DFT results

formula, symmetry, system, observed, method, remark, result
Pd2MnPt3Ni2, Cmmm, -, -, DFT-PBEsol, -, theoretical density 14.86 g/cm3; mean nearest-neighbour (NN) spacing 2.659 angstrom; cell parameter a 7.613 angstrom; lattice constant b 7.617 angstrom; cell length c 3.741 angstrom; avg. NN distance at the Pd site (12 neighbors) 2.677 angstrom
CaH4Rb2, No. 139, "-3% (110) biaxial strain, out-of-plane dimension fixed", -, WC, -, "m_h* (harmonic average over directions) 1.191 m_e; strain energy 5.858 meV atom⁻¹; average in-plane normal stress (+ tensile, − compressive) -1.639 GPa"
NbNiSi, F-43m, -, -, PET-OMat-S (machine-learned potential), -, formation energy from the elements -0.4 eV per atom
FeNi6Pt, No. 225, "(111) biaxial strain, ε = -1%", -, DFT-PBE, -, magnetic moment 0.9 μ_B/atom
rutile (titanium(IV) oxide), -, -, "shear modulus 115 GPa (rutile), Young's modulus 290 GPa (rutile), Poisson's ratio 0.28 (296 K, purity 99.6%, sample density 4.01 g/cm3)", LDA+U, -, arithmetic mean of the Voigt and Reuss shear moduli 113.5 GPa; aggregate Young's modulus Y (VRH) 294.3 GPa; total-energy difference E − E_P3121 -340.3 meV atom⁻¹; polycrystalline Poisson's ratio ν (Hill average) 0.296
low cristobalite (silicon(IV) oxide), -, -, -, DFT-r2SCAN, -, total-energy difference E − E_C2221 -0.76 meV atom⁻¹
molybdenum(VI) sulfide, -, "2D sheet, uniaxial ε = +1.5% along the shortest lattice translation", -, DFT-r2SCAN, "doubtful: the cells may differ in a second way, such as a distortion that only some of them made, so their differences needn't come from the stated change", electron affinity (EA) 5.5 eV
Cu2InGaO4, P-6m2, "+1.5% uniaxial strain along [0001], other dimensions held", -, DFT-PBE, -, "strain energy 3.223 meV atom⁻¹; σ (uniaxial, tension positive) 5.313 GPa"